Crystal & Space group & Case & Theory & Remark & Density of states within about 0.2 eV of the Fermi level [states/eV per atom] \\
\hline
ZrTa$_2$C$_3$ & P$\bar{3}$m1, trigonal & - & DFT (PBE) & - & 0.299 \\
AgCdIn & Fmmm & (110) surface, 4.7 Å film & AM05 & doubtful & 0.311 \\
Pd$_2$GeSi(100) & Pmn2$_1$, orthorhombic & 3.5 Å film & DFT (PBEsol) & - & 0.403 \\
6R-CaSi$_2$(11$\bar{2}$0) & R$\bar{3}$m, rhombohedral & 3.9 Å film & r²SCAN+rVV10 & - & 0.443 \\